Simulation summary

ideal β-cristobalite SiO2, uniaxially strained by +1.2% along [001]; DFT (PBEsol) (remark: doubtful); harmonic average of the effective mass of holes over crystal directions: 1.397 m₀
Ba4PdO6 (R-3c, #167), +2.4% biaxial strain parallel to (10-10); DFT (r2SCAN); harmonic average of the effective mass of holes over crystal directions: 1.427 m₀; ⟨σ_∥⟩ (tension positive): 3.431 GPa
GaAlSe3 (Cm); DFT (PBE) (remark: doubtful); harmonic average of the effective mass of holes over crystal directions: 0.899 m₀
In2Al2GaP5 (C2); DFT (PBE); harmonic average of the effective mass of holes over crystal directions: 0.245 m₀